Ni_Ga at the Ga core of the 30° Shockley partial dislocation in GaAs (No. 216) (Burgers vector 1/6⟨112⟩, line along ⟨110⟩, glide plane (111), core structure: glide set, with its core atoms paired along the line, one defect per 16.0 Å of line) was studied in dielectric-dependent r2SCAN hybrid on r2SCAN geometries (remark: the same calculation in r2SCAN missed its lab check in Si), where its defect–dislocation binding energy at midgap E_F, q = 0 at the core and q = -1 in the bulk, positive for attraction equals 0.33 eV.
Within dielectric-dependent r2SCAN hybrid on r2SCAN geometries, C-site P impurity at the basal 90° Shockley partial dislocation with Si core in SiC (No. 186) (4H polytype, Burgers vector 1/3⟨1-100⟩, line along ⟨11-20⟩, glide plane (0001), core structure: glide set, with the single-period reconstruction, one defect per 12.3 Å of line) (remark: the same calculation in r2SCAN missed its lab check in Si) is found to have a defect–dislocation binding energy for q = +1, positive for attraction of 1.70 eV.
Within r2SCAN meta-GGA, Ni on Si's site at the perfect screw dislocation in Si (Fd-3m) (Burgers vector 1/2⟨110⟩, line along ⟨110⟩, core structure: glide set, reconstructed with a double period, one defect per 15.4 Å of line) (remark: this method missed its lab check) is found to have a defect–dislocation binding energy at midgap E_F, q = 0 at the core and q = -1 in the bulk, positive for attraction of 1.52 eV and a defect–dislocation binding energy for q = 0, positive for attraction of 1.49 eV.
Co_Ga at the perfect basal screw dislocation in GaN (No. 186) (Burgers vector 1/3⟨11-20⟩, line along ⟨11-20⟩, core structure: shuffle set, in the middle of a six-membered ring, one defect per 12.7 Å of line) was studied in dielectric-dependent r2SCAN hybrid on r2SCAN geometries (remark: the same calculation in r2SCAN missed its lab check in Si), where its defect–dislocation binding energy for q = -1, positive for attraction equals 0.71 eV.
Cu_i at the In core of the Lomer edge dislocation in InP (No. 216) (Burgers vector 1/2⟨110⟩, line along ⟨110⟩, glide plane (001), core structure: 5/7 ring, one defect per 16.7 Å of line) was studied in r2SCAN meta-GGA (remark: this method missed its lab check in Si; includes the potential of a charged line, which depends on the cell; the crystal between the cell's cores is strongly sheared), where its binding energy to the dislocation (positive = attractive) at a Fermi level 0.37 eV above the VBM equals 0.62 eV and its binding energy to the dislocation (positive = attractive) at a Fermi level 0.61 eV above the VBM equals 0.62 eV.